{"compound": "Ag3Rb3P2", "space_group": "R-3m", "method": "r²SCAN+rVV10", "mean atomic volume [Å³/atom]": 28}